According to ωB97M-V/C-PCM//B3LYP-D4 with no outer waters and a literature proton hydration energy, the aqueous equilibrium C6H6O ⇌ C6H5O⁻ + H⁺ (ligand, in any protonation state: phenolate) (remark: the same calculation in ωB97M-V/SMD missed its lab check) has a pK_a at 25 °C of 16.8.

At the PBE0-D3(BJ)/SMD//B3LYP-D4 with 12 explicit outer waters level, the aqueous equilibrium [CoCl3(H2O)3]⁻ ⇌ [CoCl3(OH)]²⁻ + 2 H2O + H⁺ (remark: the same calculation in ωB97M-V/SMD missed its lab check; the method's mean absolute error on like measurements is 2.2 log units) shows a pK_a at 25 °C of 2.0.

At the r²SCAN-D4/SMD//B3LYP-D4 with no outer waters and a literature proton hydration energy level, the protolytic equilibrium [MoO(OH)₃(H₂O)] ⇌ [MoO(OH)₄]⁻ + H⁺ in aqueous medium (remark: the same calculation in ωB97M-V/SMD missed its lab check; the method's mean absolute error on like measurements is 4.0 log units) shows a pK_a at 25 °C of 2.8.

At the LC-ωPBE-D3(BJ)/SMD//B3LYP-D4 with no outer waters and a literature proton hydration energy level, the aqueous equilibrium [ReO3Cl(H2O)2] ⇌ [ReO3Cl(OH)(H2O)]⁻ + H⁺ (remark: the same calculation in ωB97M-V/SMD missed its lab check; the method's mean absolute error on like measurements is 4.1 log units) shows a pK_a at 25 °C of 0.9.

According to r²SCAN-D4/SMD//B3LYP-D4 with 12 explicit outer waters, the aqueous equilibrium [Mo(H2O)6]³⁺ ⇌ [Mo(OH)(H2O)5]²⁺ + H⁺ (remark: the same calculation in ωB97M-V/SMD missed its lab check; the method's mean absolute error on like measurements is 2.6 log units) has a pK_a at 25 °C of -2.0.

At the ωB97M-V/C-PCM//B3LYP-D4 with no outer waters and a literature proton hydration energy level, the aqueous equilibrium [Co(H2PO4)(H2O)5]²⁺ ⇌ [Co(HPO4)(H2O)5]⁺ + H⁺ (ligand, in any protonation state: phosphate) (remark: the same calculation in ωB97M-V/SMD missed its lab check) shows a pK_a at 25 °C of -5.3.

According to r²SCAN-D4/SMD//B3LYP-D4 with 12 explicit outer waters, the protolytic equilibrium [Au(OH)₃(H₂O)] ⇌ [Au(OH)₄]⁻ + H⁺ in aqueous medium (remark: the same calculation in ωB97M-V/SMD missed its lab check; the method's mean absolute error on like measurements is 2.6 log units) has a pK_a at 25 °C of 2.6.

At the ωB97M-V/SMD//B3LYP-D4 with 12 explicit outer waters level, the aqueous equilibrium [Cu(C6H5O7)(H2O)3]⁻ ⇌ [Cu(C6H5O7)(OH)(H2O)]²⁻ + H2O + H⁺ (ligand, in any protonation state: citrate) (remark: this method missed its lab check; the method's mean absolute error on like measurements is 1.6 log units) shows a pK_a at 25 °C of 11.0 and a standard Gibbs free energy change for the reaction at 25 °C of 62.6 kJ mol⁻¹.

According to ωB97M-V/SMD//B3LYP-D4 with 12 explicit outer waters, aqueous dissociation ([Zn(C₃H₄N₂)(H₂O)₅]^2+ = [Zn(C₃H₄N₂)(OH)(H₂O)₃]^+ + H₂O + H^+) (ligand, in any protonation state: imidazole) (remark: this method missed its lab check; the method's mean absolute error on like measurements is 1.6 log units) has a pK_a at 25 °C of 8.2 and a standard Gibbs free energy change for the reaction at 25 °C of 46.9 kJ mol⁻¹.

According to LC-ωPBE-D3(BJ)/SMD//B3LYP-D4 with no outer waters and a literature proton hydration energy, the protolytic equilibrium [Ta(C₂H₃O₂)(OH)₄(H₂O)] ⇌ [Ta(C₂H₃O₂)(OH)₅]⁻ + H⁺ in aqueous medium (ligand, in any protonation state: acetate) (remark: the same calculation in ωB97M-V/SMD missed its lab check; the method's mean absolute error on like measurements is 4.1 log units) has a pK_a at 25 °C of 7.6.

According to ωB97M-V/SMD//B3LYP-D4 with 12 explicit outer waters, the aqueous equilibrium [In(NO3)(H2O)5]²⁺ ⇌ [In(NO3)(OH)(H2O)4]⁺ + H⁺ (ligand, in any protonation state: nitrate) (remark: this method missed its lab check; the method's mean absolute error on like measurements is 1.6 log units) has a pK_a at 25 °C of 1.5 and a standard Gibbs free energy change for the reaction at 25 °C of 8.7 kJ mol⁻¹.

According to ωB97M-V/SMD//B3LYP-D4 with no outer waters and a literature proton hydration energy, the aqueous equilibrium [CoCl2(H2O)4] ⇌ [CoCl2(OH)(H2O)2]⁻ + H2O + H⁺ (remark: this method missed its lab check; the method's mean absolute error on like measurements is 4.1 log units) has a pK_a at 25 °C of 9.3 and a standard Gibbs free energy change for the reaction at 25 °C of 52.8 kJ mol⁻¹.

At the r²SCAN-D4/SMD//B3LYP-D4 with 12 explicit outer waters level, H⁺ release from aqueous [In(C₂H₆O₇P₂)(H₂O)₄]⁺ to form dissolved [In(C₂H₆O₇P₂)(OH)(H₂O)₃] (ligand, in any protonation state: 1-hydroxyethane-1,1-diphosphonate) (remark: the same calculation in ωB97M-V/SMD missed its lab check; the method's mean absolute error on like measurements is 2.6 log units) shows a pK_a at 25 °C of 5.0.

According to ωB97M-V/SMD//B3LYP-D4 with 12 explicit outer waters, the formation of [MoOF₅(OH)]²⁻ and H⁺ from [MoOF₅]⁻ and H₂O in water (remark: this method missed its lab check; the method's mean absolute error on like measurements is 1.6 log units) has a pK_a at 25 °C of 8.8 and a standard Gibbs free energy change for the reaction at 25 °C of 50.0 kJ mol⁻¹.

At the PBE0-D3(BJ)/SMD//B3LYP-D4 with 12 explicit outer waters level, H⁺ release from aqueous [In(OH)₂(H₂O)₄]⁺ to form dissolved [In(OH)₃(H₂O)₃] (remark: the same calculation in ωB97M-V/SMD missed its lab check; the method's mean absolute error on like measurements is 2.2 log units) shows a pK_a at 25 °C of 6.6.

At the r²SCAN-D4/SMD//B3LYP-D4 with 12 explicit outer waters level, H⁺ release from aqueous [Ta(OH)₄(H₂O)₂]⁺ to form dissolved [TaO(OH)₃(H₂O)₂] (remark: the same calculation in ωB97M-V/SMD missed its lab check; the method's mean absolute error on like measurements is 2.6 log units) shows a pK_a at 25 °C of 2.8.

According to LC-ωPBE-D3(BJ)/SMD//B3LYP-D4 with no outer waters and a literature proton hydration energy, the aqueous conversion of Cu(C₂H₆O₇P₂)(H₂O)₃ and H₂O into the Cu(C₂H₅O₇P₂)(H₂O)₄⁻ anion and H⁺ (ligand, in any protonation state: 1-hydroxyethane-1,1-diphosphonate) (remark: the same calculation in ωB97M-V/SMD missed its lab check; the method's mean absolute error on like measurements is 4.1 log units) has a pK_a at 25 °C of 10.5.

According to ωB97M-V/SMD//B3LYP-D4 with no outer waters and a literature proton hydration energy, the reaction [Ga(NO₃)(H₂O)₅]²⁺ ⇌ [Ga(NO₃)(OH)(H₂O)₄]⁺ + H⁺ in aqueous solution (ligand, in any protonation state: nitrate) (remark: this method missed its lab check; the method's mean absolute error on like measurements is 4.1 log units) has a pK_a at 25 °C of -3.5 and a standard Gibbs free energy change for the reaction at 25 °C of -20.1 kJ mol⁻¹.

According to ωB97M-V/SMD//B3LYP-D4 with 12 explicit outer waters plus a DLPNO-CCSD(T) correction found without them, H⁺ release from aqueous [Zn(C₂H₄NO₂)(H₂O)₄]⁺ to form dissolved [Zn(C₂H₄NO₂)(OH)(H₂O)₃] (ligand, in any protonation state: glycinate) (remark: the same calculation in ωB97M-V/SMD missed its lab check; the method's mean absolute error on like measurements is 1.9 log units) has a pK_a at 25 °C of 9.6.

According to LC-ωPBE-D3(BJ)/SMD//B3LYP-D4 with no outer waters and a literature proton hydration energy, the protolytic equilibrium [WO₂(C₂H₄NO₂)(OH)(H₂O)] ⇌ [WO₂(C₂H₄NO₂)(OH)₂]⁻ + H⁺ in aqueous medium (ligand, in any protonation state: glycinate) (remark: the same calculation in ωB97M-V/SMD missed its lab check; the method's mean absolute error on like measurements is 4.1 log units) has a pK_a at 25 °C of 2.9.

According to PBE0-D3(BJ)/SMD//B3LYP-D4 with no outer waters and a literature proton hydration energy, H⁺ release from aqueous [Co(C₂H₃O₂)(H₂O)₅]⁺ to form dissolved [Co(C₂H₃O₂)(OH)(H₂O)₄] (ligand, in any protonation state: acetate) (remark: the same calculation in ωB97M-V/SMD missed its lab check; the method's mean absolute error on like measurements is 4.1 log units) has a pK_a at 25 °C of 13.2.

According to ωB97M-V/SMD//B3LYP-D4 with 12 explicit outer waters plus a DLPNO-CCSD(T) correction found without them, the aqueous equilibrium [SiF2(OH)3]⁻ ⇌ [SiO2F2]²⁻ + H2O + H⁺ (remark: the same calculation in ωB97M-V/SMD missed its lab check; the method's mean absolute error on like measurements is 1.9 log units) has a pK_a at 25 °C of 11.5.

At the PBE0-D3(BJ)/SMD//B3LYP-D4 with no outer waters and a literature proton hydration energy level, the loss of H⁺ and 2 H₂O from [Ce(C₆H₄O₂)(H₂O)₇]⁺ in water to give [Ce(C₆H₄O₂)(OH)(H₂O)₄] (ligand, in any protonation state: catecholate) (remark: the same calculation in ωB97M-V/SMD missed its lab check; the method's mean absolute error on like measurements is 4.1 log units) shows a pK_a at 25 °C of 11.1.

According to ωB97M-V/SMD//B3LYP-D4 with no outer waters and a literature proton hydration energy, the reaction [Co(C₆H₅N₃)(H₂O)₅]²⁺ ⇌ [Co(C₆H₄N₃)(H₂O)₅]⁺ + H⁺ in aqueous solution (ligand, in any protonation state: benzotriazole) (remark: this method missed its lab check; the method's mean absolute error on like measurements is 4.1 log units) has a pK_a at 25 °C of 4.4 and a standard Gibbs free energy change for the reaction at 25 °C of 24.9 kJ mol⁻¹.

According to ωB97M-V/C-PCM//B3LYP-D4 with no outer waters and a literature proton hydration energy, the protolytic equilibrium [Ni(C₂H₆O₇P₂)(H₂O)₄] ⇌ [Ni(C₂H₅O₇P₂)(H₂O)₄]⁻ + H⁺ in aqueous medium (ligand, in any protonation state: 1-hydroxyethane-1,1-diphosphonate) (remark: the same calculation in ωB97M-V/SMD missed its lab check) has a pK_a at 25 °C of 7.4.

According to ωB97M-V/SMD//B3LYP-D4 with 12 explicit outer waters plus a DLPNO-CCSD(T) correction found without them, the aqueous equilibrium [NbOF2(OH)(H2O)2] ⇌ [NbOF2(OH)2(H2O)]⁻ + H⁺ (remark: the same calculation in ωB97M-V/SMD missed its lab check; the method's mean absolute error on like measurements is 1.9 log units) has a pK_a at 25 °C of 5.3.

At the LC-ωPBE-D3(BJ)/SMD//B3LYP-D4 with no outer waters and a literature proton hydration energy level, the reaction [Ru(NH₃)₅(H₂O)]²⁺ ⇌ [Ru(NH₃)₅(OH)]⁺ + H⁺ in aqueous solution (remark: the same calculation in ωB97M-V/SMD missed its lab check; the method's mean absolute error on like measurements is 4.1 log units) shows a pK_a at 25 °C of 17.1.

At the r²SCAN-D4/SMD//B3LYP-D4 with 12 explicit outer waters level, the reaction [Pd(C₂H₃N₃)(H₂O)₃]²⁺ ⇌ [Pd(C₂H₃N₃)(OH)(H₂O)₂]⁺ + H⁺ in aqueous solution (ligand, in any protonation state: 1,2,4-triazole) (remark: the same calculation in ωB97M-V/SMD missed its lab check; the method's mean absolute error on like measurements is 2.6 log units) shows a pK_a at 25 °C of 3.1.

According to DLPNO-CCSD(T)/CBS//B3LYP-D4 plus ωB97M-V/SMD solvation with no outer waters and a literature proton hydration energy, the reaction [Ru(NH₃)₃(H₂O)₃]²⁺ ⇌ [Ru(NH₃)₃(OH)(H₂O)₂]⁺ + H⁺ in aqueous solution (remark: the same calculation in ωB97M-V/SMD missed its lab check; the method's mean absolute error on like measurements is 4.4 log units) has a pK_a at 25 °C of 15.1.

According to PBE0-D3(BJ)/SMD//B3LYP-D4 with 12 explicit outer waters, the reaction [VO(OH)(H₂O)₄]²⁺ ⇌ [VO₂(H₂O)₄]⁺ + H⁺ in aqueous solution (remark: the same calculation in ωB97M-V/SMD missed its lab check; the method's mean absolute error on like measurements is 2.2 log units) has a pK_a at 25 °C of -4.0.

According to PBE0-D3(BJ)/SMD//B3LYP-D4 with no outer waters and a literature proton hydration energy, the protolytic equilibrium [MoO₂(C₂H₄NO₂)(OH)(H₂O)] ⇌ [MoO₃(C₂H₄NO₂)(H₂O)]⁻ + H⁺ in aqueous medium (ligand, in any protonation state: glycinate) (remark: the same calculation in ωB97M-V/SMD missed its lab check; the method's mean absolute error on like measurements is 4.1 log units) has a pK_a at 25 °C of 4.6.

At the PBE0-D3(BJ)/SMD//B3LYP-D4 with 12 explicit outer waters level, H⁺ release from aqueous [RuO₂(OH)(H₂O)₂]⁺ to form dissolved [RuO(OH)₄] (remark: the same calculation in ωB97M-V/SMD missed its lab check; the method's mean absolute error on like measurements is 2.2 log units; a closed shell was kept, though an open one is lower; a structure keeps a stray imaginary mode) shows a pK_a at 25 °C of 0.0.